At the hybrid DFT (HSE06) level, a S-vacancy complex in diamond cubic silicon (charge +1, spin 1/2, about Cs symmetry, nucleus: Si with 4 Si at 2.35 to 2.36 Å, 5.89 Å from the atom with the most spin) (remark: the isotropic part lacks core polarization) shows a ²⁹Si Fermi contact term of -11.4 MHz and an anisotropic HF interaction constant b for ²⁹Si (defined by A∥ = a + 2b) of -1.81 MHz.